Computed values

gas-phase dissociation HfCpCl → HfCp + Cl | ωB97M-V//ωB97X-D3(BJ) (remark: not checked against measurements; a ground state's spin is unsure; spin-contaminated) | bond dissociation energy at 0 K: 5.50 eV
gas-phase dissociation GeMe2Br → GeMeBr + CH3 | r2SCAN-D4//ωB97X-D3(BJ) (remark: not checked against measurements) | bond dissociation energy at 0 K: 1.70 eV
unimolecular decomposition of VOBr$_{3}$(g) to VOBr$_{2}$(g) and Br(g) | ωB97M-V//ωB97X-D3(BJ) (remark: not checked against measurements; unsure, as CCSD(T) disagrees) | bond dissociation energy at 0 K: 2.29 eV
unimolecular decomposition of TiCl$_{4}$(PH$_{3}$)(g) to TiCl$_{3}$(PH$_{3}$)(g) and Cl(g) | r2SCAN-D4//ωB97X-D3(BJ) (remark: not checked against measurements) | bond dissociation energy at 0 K: 3.65 eV
the gas-phase dissociation SF3Cl → SF3 + Cl | PBE0-D3(BJ)//ωB97X-D3(BJ) (remark: not checked against measurements) | bond dissociation energy at 0 K: 2.35 eV
gas-phase dissociation GaH(NEtMe) → GaH + NEtMe | CCSD(T)//ωB97X-D3(BJ) (remark: not checked against measurements) | bond dissociation energy at 0 K: 1.67 eV
the gas-phase dissociation Li(OH) → Li + OH | r2SCAN-D4//ωB97X-D3(BJ) (remark: not checked against measurements) | bond dissociation energy at 0 K: 4.17 eV
gas-phase dissociation Se(iPr)Cl → SeCl + iPr | ωB97M-V//ωB97X-D3(BJ) (remark: not checked against measurements) | bond dissociation energy at 0 K: 2.52 eV
gas-phase dissociation RhCp → Rh + Cp | CCSD(T)//ωB97X-D3(BJ) (remark: not checked against measurements; a ground state's spin is unsure; an atom's spin-orbit lowering may be too small) | bond dissociation energy at 0 K: 3.31 eV
gas-phase dissociation RuMeCl2 → RuMeCl + Cl | r2SCAN-D4//ωB97X-D3(BJ) (remark: not checked against measurements; a ground state's spin is unsure) | bond dissociation energy at 0 K: 3.89 eV
the gas-phase dissociation SiCl2(AsH3) → SiCl(AsH3) + Cl | B2GP-PLYP-D3(BJ)//ωB97X-D3(BJ) (remark: not checked against measurements) | bond dissociation energy at 0 K: 4.17 eV
gas-phase dissociation InMe2(SH) → InMe(SH) + CH3 | ωB97M-V//ωB97X-D3(BJ) (remark: not checked against measurements) | bond dissociation energy at 0 K: 2.71 eV
cleavage of the SiOF–OH bond in gas-phase SiOF(OH) | ωB97M-V//ωB97X-D3(BJ) (remark: not checked against measurements) | bond dissociation energy at 0 K: 5.31 eV
the gas-phase dissociation InCl2(OMe) → InCl2 + OCH3 | CCSD(T)//ωB97X-D3(BJ) (remark: not checked against measurements) | bond dissociation energy at 0 K: 2.99 eV
gas-phase dissociation Ru(OMe)3 → Ru(OMe)2 + OCH3 | ωB97M-V//ωB97X-D3(BJ) (remark: not checked against measurements) | bond dissociation energy at 0 K: 2.75 eV
unimolecular decomposition of ZrH$_{3}$Cl(g) to ZrH$_{2}$Cl(g) and H(g) | CCSD(T)//ωB97X-D3(BJ) (remark: not checked against measurements; a structure keeps a stray imaginary mode) | bond dissociation energy at 0 K: 3.05 eV
the gas-phase dissociation Ti(SMe)4 → Ti(SMe)3 + SMe | r2SCAN-D4//ωB97X-D3(BJ) (remark: not checked against measurements) | bond dissociation energy at 0 K: 3.14 eV
gas-phase dissociation GaMe2(OAc) → GaMe2 + OAc | r2SCAN-D4//ωB97X-D3(BJ) (remark: not checked against measurements) | bond dissociation energy at 0 K: 4.67 eV
the gas-phase dissociation SnClBr2 → SnClBr + Br | r2SCAN-D4//ωB97X-D3(BJ) (remark: not checked against measurements) | bond dissociation energy at 0 K: 1.59 eV
unimolecular decomposition of ScH$_{2}$(NH$_{2}$)(g) to ScH(NH$_{2}$)(g) and H(g) | CCSD(T)//ωB97X-D3(BJ) (remark: not checked against measurements) | bond dissociation energy at 0 K: 3.20 eV
gas-phase dissociation TiF2(NMe2) → TiF(NMe2) + F | PBE0-D3(BJ)//ωB97X-D3(BJ) (remark: not checked against measurements) | bond dissociation energy at 0 K: 6.41 eV
gas-phase dissociation Mo(NtBu)2(OH) → Mo(NtBu)2 + OH | PBE0-D3(BJ)//ωB97X-D3(BJ) (remark: not checked against measurements; a ground state's spin is unsure) | bond dissociation energy at 0 K: 4.71 eV
cleavage of the GeF(NH$_{2}$)$_{2}$–NH$_{2}$ bond in gas-phase GeF(NH$_{2}$)$_{3}$ | ωB97M-V//ωB97X-D3(BJ) (remark: not checked against measurements) | bond dissociation energy at 0 K: 3.79 eV
unimolecular decomposition of SbO(OH)$_{2}$(g) to Sb(OH)$_{2}$(g) and O(g) | r2SCAN-D4//ωB97X-D3(BJ) (remark: not checked against measurements) | bond dissociation energy at 0 K: 3.42 eV
gas-phase dissociation InF3(NHMe2) → InF2(NHMe2) + F | PBE0-D3(BJ)//ωB97X-D3(BJ) (remark: not checked against measurements) | bond dissociation energy at 0 K: 4.67 eV
gas-phase dissociation In(C5Me5)Me → InMe + C5Me5 | r2SCAN-D4//ωB97X-D3(BJ) (remark: not checked against measurements) | bond dissociation energy at 0 K: 1.00 eV
gas-phase dissociation CH2OMe → HCHO + CH3, parent molecule: methoxymethyl radical | r2SCAN-D4//ωB97X-D3(BJ) (remark: not checked against measurements) | bond dissociation energy at 0 K: 0.40 eV
gas-phase dissociation tBuNH2 → CH3C(CH2)(CH3)NH2 + H, parent molecule: tert-butylamine | PBE0-D3(BJ)//ωB97X-D3(BJ) (remark: not checked against measurements) | bond dissociation energy at 0 K: 4.15 eV
gas-phase dissociation SiH3CH2SiH2Me → SiH3CH2SiH2 + CH3, parent molecule: 1,3-disilabutane | ωB97M-V//ωB97X-D3(BJ) (remark: not checked against measurements) | bond dissociation energy at 0 K: 3.86 eV
gas-phase dissociation Ru(CO)2(CNMe) → Ru(CO)(CNMe) + CO, CNMe: methyl isocyanide | r2SCAN-D4//ωB97X-D3(BJ) (remark: not checked against measurements; a ground state's spin is unsure) | bond dissociation energy at 0 K: 2.01 eV
gas-phase dissociation GeEtCl3 → GeEtCl2 + Cl | B2GP-PLYP-D3(BJ)//ωB97X-D3(BJ) (remark: not checked against measurements) | bond dissociation energy at 0 K: 4.00 eV
the gas-phase dissociation Si(nPr)Cl3 → Si(nPr)Cl2 + Cl | B2GP-PLYP-D3(BJ)//ωB97X-D3(BJ) (remark: not checked against measurements) | bond dissociation energy at 0 K: 4.73 eV